Within DFT (PBEsol), CdZn5S5Se (P3m1) is found to have a softest optical mode frequency at q = 0 (negative if unstable) of 29.57 1/cm, an average electronic part of the relative permittivity of 6.282 and a directionally averaged long-wavelength refractive index of 2.506.
Cs2NaBi (P6_3/mmc, #194) was studied in BEEF-vdW (remark: doubtful: the result may have an error that comes from the set-up or the analysis), where its softest optical mode frequency at q = 0 (negative if unstable) equals -71.57 1/cm.